DFT results

formula & space group & functional & energy of formation [eV/atom] \\
\hline
LuOF & R3̄m & r2SCAN+D4 & -4.07 \\
ZrOTe & P4/nmm & r²SCAN & -2.37 \\
CsCdSb & I4₁md & HSEsol & -0.34 \\
CsNbBr₃ & P6̄m2 & r2SCAN+rVV10 & -1.40 \\
Na2(ClO4)F & Pnma & r²SCAN & -1.20 \\
CsNaMn₄P₄ & P4/mmm & r²SCAN & -0.67 \\
Al₃RhO₆ & R3̄ & r²SCAN & -2.66 \\
CsWCl₅ & C2/m & r2SCAN+rVV10 & -1.46 \\